{"compound": "ScInCrF₆", "space_group": "#5", "method": "r2SCAN+U and HSE06", "static k value": 11}
{"compound": "sodium peroxide", "space_group": "#189", "method": "DFT-r2SCAN", "static k value": 5}
{"compound": "plutonium trifluoride", "space_group": "#194", "method": "r2SCAN and HSE06", "static k value": 13}
{"compound": "BaV₂F₁₂", "space_group": "#5", "method": "r2SCAN and r2SCAN+rVV10", "static k value": 6}
{"compound": "Nd₄S₃Br₆", "space_group": "#15", "method": "r2SCAN and r2SCAN+rVV10", "static k value": 17}
{"compound": "Ga2TiO5", "space_group": "Cmcm", "method": "DFT-r2SCAN", "static k value": 28}
{"compound": "Aurivillius-phase Bi₂W₂O₉", "space_group": "#60", "method": "DFT-r2SCAN", "static k value": 40}
{"compound": "kesterite-type copper zinc silicon selenide", "method": "DFT-r2SCAN", "static k value": 10}